First-principles data

r²SCAN+rVV10 run on C10H9BrRu (P21/m) finished: occupied Br 4p band centre relative to the VBM = -3.06 eV